Calculated properties

chalcopyrite ZnGeAs2, Rh_Zn defect, 1-in-8 replacement / r²SCAN / lattice constant a: 5.701 Å / cell parameter along the c axis: 11.09 Å / ⟨d⟩ from the doped site to its 4 NNs: 2.358 Å / relative change in volume per atom: -0.049 %
La2Ir4Sn3Sb (C222), Gd substituting for La, 1 in 6 / GGA-PBEsol / lattice constant a: 6.326 Å / cell length b: 6.334 Å / cell parameter along the c axis: 10.68 Å / ⟨d⟩ from the doped site to its 16 NNs: 3.438 Å / relative change in volume per atom: -0.484 %
Hf3SnSSe7 (P3m1) / r2SCAN+D3(BJ) / lattice constant a: 3.755 Å / cell parameter along the c axis: 24.73 Å
Ag5Cu (Amm2), Li_Cu defect, 1-in-6 replacement / r²SCAN / lattice constant a: 4.688 Å / cell length b: 2.846 Å / cell parameter along the c axis: 14.84 Å / ⟨d⟩ from the doped site to its 12 NNs: 2.856 Å / relative change in volume per atom: 0.467 %
Ca2LuSbO6 (R-3) / r²SCAN / lattice constant a: 5.712 Å / cell parameter along the c axis: 13.85 Å
NbSn2S5Se (P1), In substituting for Sn (next to 6 S), 1 in 8 / r2SCAN+D3(BJ) / lattice constant a: 3.610 Å / cell length b: 5.907 Å / cell parameter along the c axis: 9.927 Å / ⟨d⟩ from the doped site to its 6 NNs: 2.629 Å / relative change in volume per atom: 0.390 %
antifluorite Mg2Ge (Fm-3m), Sn_Mg defect, 1-in-32 replacement / r²SCAN / lattice constant a: 6.393 Å / ⟨d⟩ from the doped site to its 4 NNs: 2.878 Å / relative change in volume per atom: 1.254 %
Y2ZrIr3 (P63/mmc) / r²SCAN / lattice constant a: 5.706 Å / cell parameter along the c axis: 8.263 Å / density: 12.05 g/cm³ / nearest-neighbor distance averaged over all atoms: 2.802 Å / shortest interatomic distance: 2.695 Å